DFT results

- monoclinic Au2PdSn2 in C2/c, #15: r2SCAN meta-GGA unscreened free-carrier plasma energy ħω_p 5.48 eV, minimum principal-axis bare plasma energy ħω_p,min 4.83 eV, lowest bulk plasmon energy 12.13 eV, plasmonic FOM (−Re ε/Im ε) at 633 nm 0.59, solar-weighted absorptance of an optically thick sample 28 %, luminous transmittance of a 10 nm thick film 18 %
- monoclinic AuYZn3 in P21/m, #11: r2SCAN meta-GGA unscreened free-carrier plasma energy ħω_p 4.66 eV, minimum principal-axis bare plasma energy ħω_p,min 4.39 eV, lowest bulk plasmon energy 12.25 eV, plasmonic FOM (−Re ε/Im ε) at 633 nm 0.46, solar-weighted absorptance of an optically thick sample 33 %, luminous transmittance of a 10 nm thick film 21 %
- tetragonal Fe2RhTa in P4/mmm, #123: r2SCAN meta-GGA unscreened free-carrier plasma energy ħω_p 4.43 eV, lowest bulk plasmon energy 15.32 eV, solar-weighted absorptance of an optically thick sample 42 %, luminous transmittance of a 10 nm thick film 12 %, width of the hyperbolic frequency range 0.00 eV, average interband contribution to Im(ε) in the 800–2500 nm range 28
- TaWSe4 in P-6m2: r2SCAN+rVV10 unscreened free-carrier plasma energy ħω_p 1.73 eV, minimum principal-axis bare plasma energy ħω_p,min 0.62 eV, lowest bulk plasmon energy 21.56 eV, onset of interband transitions 1.10 eV, solar-weighted absorptance of an optically thick sample 67 %, luminous transmittance of a 10 nm thick film 51 %
- tetragonal InRu2Ti in P4/mmm, #123: r2SCAN meta-GGA unscreened free-carrier plasma energy ħω_p 4.30 eV, minimum principal-axis bare plasma energy ħω_p,min 2.71 eV, lowest bulk plasmon energy 14.25 eV, solar-weighted absorptance of an optically thick sample 46 %, luminous transmittance of a 10 nm thick film 16 %, width of the hyperbolic frequency range 0.28 eV
- monoclinic Ca3Ni2Sn3 in C2/m, #12: r2SCAN meta-GGA unscreened free-carrier plasma energy ħω_p 3.72 eV, minimum principal-axis bare plasma energy ħω_p,min 2.86 eV, lowest bulk plasmon energy 12.96 eV, plasmonic FOM (−Re ε/Im ε) at 633 nm 0.30, solar-weighted absorptance of an optically thick sample 42 %, luminous transmittance of a 10 nm thick film 38 %
- La2Au2Ga in P4/mbm: r2SCAN meta-GGA unscreened free-carrier plasma energy ħω_p 3.88 eV, minimum principal-axis bare plasma energy ħω_p,min 3.50 eV, lowest bulk plasmon energy 12.55 eV, plasmonic FOM (−Re ε/Im ε) at 633 nm 0.42, solar-weighted absorptance of an optically thick sample 39 %, luminous transmittance of a 10 nm thick film 32 %
- orthorhombic Au10Pd2Sr in Fmmm, #69: r2SCAN meta-GGA unscreened free-carrier plasma energy ħω_p 4.87 eV, minimum principal-axis bare plasma energy ħω_p,min 4.17 eV, plasmonic FOM (−Re ε/Im ε) at 633 nm 0.44, solar-weighted absorptance of an optically thick sample 36 %, luminous transmittance of a 10 nm thick film 32 %, width of the hyperbolic frequency range 0.00 eV
- orthorhombic CaInIrSn in Cmc21, #36: r2SCAN meta-GGA unscreened free-carrier plasma energy ħω_p 4.49 eV, minimum principal-axis bare plasma energy ħω_p,min 3.28 eV, lowest bulk plasmon energy 13.32 eV, plasmonic FOM (−Re ε/Im ε) at 633 nm 0.01, solar-weighted absorptance of an optically thick sample 45 %, luminous transmittance of a 10 nm thick film 34 %
- Zr3Ni2PdZn3 in P-62m: r2SCAN meta-GGA unscreened free-carrier plasma energy ħω_p 3.68 eV, minimum principal-axis bare plasma energy ħω_p,min 3.05 eV, lowest bulk plasmon energy 14.19 eV, solar-weighted absorptance of an optically thick sample 42 %, luminous transmittance of a 10 nm thick film 18 %, width of the hyperbolic frequency range 0.00 eV
- tetragonal Fe2PtRh in P4/mmm, #123: r2SCAN meta-GGA unscreened free-carrier plasma energy ħω_p 4.28 eV, minimum principal-axis bare plasma energy ħω_p,min 3.27 eV, lowest bulk plasmon energy 22.87 eV, solar-weighted absorptance of an optically thick sample 35 %, luminous transmittance of a 10 nm thick film 9 %, width of the hyperbolic frequency range 0.02 eV
- monoclinic Ba3Bi2Sn2 in C2/m, #12: r2SCAN+rVV10 unscreened free-carrier plasma energy ħω_p 1.79 eV, minimum principal-axis bare plasma energy ħω_p,min 1.20 eV, lowest bulk plasmon energy 10.54 eV, solar-weighted absorptance of an optically thick sample 55 %, luminous transmittance of a 10 nm thick film 36 %, width of the hyperbolic frequency range 0.00 eV
- tetragonal Pt6TaY in P4/mmm, #123: r2SCAN meta-GGA unscreened free-carrier plasma energy ħω_p 1.93 eV, minimum principal-axis bare plasma energy ħω_p,min 1.87 eV, lowest bulk plasmon energy 13.18 eV, solar-weighted absorptance of an optically thick sample 43 %, luminous transmittance of a 10 nm thick film 10 %, width of the hyperbolic frequency range 0.00 eV
- LaMg3Ga2 in C2/m: r2SCAN meta-GGA unscreened free-carrier plasma energy ħω_p 3.20 eV, minimum principal-axis bare plasma energy ħω_p,min 3.01 eV, lowest bulk plasmon energy 12.24 eV, plasmonic FOM (−Re ε/Im ε) at 633 nm 0.09, solar-weighted absorptance of an optically thick sample 39 %, luminous transmittance of a 10 nm thick film 18 %
- tetragonal Al2CuZr4 in I4mm, #107: r2SCAN meta-GGA unscreened free-carrier plasma energy ħω_p 3.29 eV, minimum principal-axis bare plasma energy ħω_p,min 2.62 eV, lowest bulk plasmon energy 16.10 eV, plasmonic FOM (−Re ε/Im ε) at 633 nm 0.21, solar-weighted absorptance of an optically thick sample 39 %, luminous transmittance of a 10 nm thick film 25 %
- CsPt2B2 in C2/m: r2SCAN meta-GGA unscreened free-carrier plasma energy ħω_p 3.18 eV, minimum principal-axis bare plasma energy ħω_p,min 0.54 eV, lowest bulk plasmon energy 1.37 eV, onset of interband transitions 2.60 eV, optical transparency window width ΔE above the plasmon 1.23 eV, solar-weighted absorptance of an optically thick sample 70 %